{"formula": "B₄NiSc", "sg": "#65", "xc": "PBE", "E_form [eV/atom]": -0.56}